Q: What does LDA give for the (311) facet of Ag (12.2 Å film) (remark: doubtful: it includes the strain energy of another functional's geometry)?
A: The surface energy σ is 1.31 J m-2.
Experimentally, Ag (Fm-3m) has a mean surface energy of 1.14 J/m².

Task: estimate the r2SCAN result for the (110) surface of Cu4Si in I4/m (7.9 Å film).
Answer: surface energy σ 1.75 J m-2

Task: estimate the HSE06 result for the (11-20) facet of InBiTe$_2$ in No. 166 (6.7 Å film) (remark: doubtful: it includes the strain energy of another functional's geometry).
Answer: surface energy σ 0.39 J m-2

Task: estimate the r2SCAN result for the (11-20) surface of Sr3SSe2 in P-3m1 (6.5 Å film).
Answer: surface energy σ 0.90 J m-2

Task: estimate the PBEsol result for the (100) facet of V$_8$Cr in No. 139 (8.8 Å film).
Answer: surface energy σ 2.76 J m-2

Q: What does LDA give for the (100) facet of PtNi$_2$Cu$_5$ in No. 139 (5.4 Å film) (remark: doubtful: it includes the strain energy of another functional's geometry)?
A: The surface energy σ is 2.60 J m-2.

Q: What does PBEsol give for the (10-11) facet of Ta$_7$Ir$_6$ in No. 166 (13.4 Å film)?
A: The surface energy σ is 3.08 J m-2.

Task: estimate the r2SCAN+D3(BJ) result for the (001) surface of BaSnS3 in Pnma (7.3 Å film).
Answer: surface energy σ 0.77 J m-2

Q: What does HISS give for the (100) facet of AcZnPO in No. 129 (14.3 Å film) (remark: doubtful: it includes the strain energy of another functional's geometry)?
A: The surface energy σ is 0.95 J m-2.

Task: estimate the WC result for the (001) facet of Hf$_4$AuS$_8$ in No. 216 (5.2 Å film) (remark: doubtful: it includes the strain energy of another functional's geometry).
Answer: surface energy σ 0.61 J m-2

Q: What does HSE06 give for the (001) facet of BaIrP in No. 64 (11.5 Å film) (remark: doubtful: it includes the strain energy of another functional's geometry)?
A: The surface energy σ is 1.45 J m-2.

Task: estimate the optB86b-vdW+U result for the (100) surface of TiSiO4 in P-421m (10.9 Å film) (remark: doubtful: it includes the strain energy of another functional's geometry).
Answer: surface energy σ 1.23 J m-2

Q: What does SevenNet-l3i5 (machine-learned potential) give for the (110) facet of BaVSn$_2$F$_8$ in No. 2 (10.4 Å film)?
A: The surface energy σ is 0.15 J m-2.

Q: What does r2SCAN+rVV10 give for the (110) facet of VSnS$_4$ in No. 74 (7.4 Å film) (remark: doubtful: it includes the strain energy of another functional's geometry)?
A: The surface energy σ is 0.38 J m-2.

Q: What does GAM give for the (001) facet of HfZr$_2$ in No. 63 (5.1 Å film) (remark: doubtful: it includes the strain energy of another functional's geometry)?
A: The surface energy σ is 2.04 J m-2.

Task: estimate the HSE06 result for the (100) facet of MoPtNi$_2$ in No. 119 (3.6 Å film) (remark: doubtful: it includes the strain energy of another functional's geometry).
Answer: surface energy σ 2.61 J m-2

Task: estimate the HISS+SOC result for the (100) facet of ordered AlP$_{0.8}$Sb$_{0.2}$ in No. 82 (4.4 Å film) (remark: doubtful: it includes the strain energy of another functional's geometry).
Answer: surface energy σ 1.28 J m-2

Task: estimate the PET-OMat-S (machine-learned potential) result for the (110) facet of Mg$_4$Ag$_5$Bi in No. 123 (7.1 Å film).
Answer: surface energy σ 0.64 J m-2

Task: estimate the r2SCAN+SOC result for the (110) facet of WSb$_2$S in No. 12 (12.5 Å film) (remark: doubtful: it includes the strain energy of another functional's geometry).
Answer: surface energy σ 0.86 J m-2

Q: What does PBEsol give for the (10-10) facet of TaWGe in No. 189 (6.1 Å film)?
A: The surface energy σ is 2.62 J m-2.

Q: What does PBEsol give for the (010) facet of YScTe$_3$ in No. 11 (6.3 Å film)?
A: The surface energy σ is 0.68 J m-2.

Task: estimate the MACE-MPA-0 (machine-learned potential) result for the (001) facet of BaPt$_4$Si$_4$ in No. 87 (6.9 Å film).
Answer: surface energy σ 1.02 J m-2

Q: What does GAM give for the (010) facet of Sr$_3$Cu$_2$O$_5$ in No. 71 (5.9 Å film) (remark: doubtful: it includes the strain energy of another functional's geometry)?
A: The surface energy σ is 0.84 J m-2.

Task: estimate the PBEsol result for the (100) surface of marcasite FeS2 in Pnnm (6.6 Å film).
Answer: surface energy σ 2.17 J m-2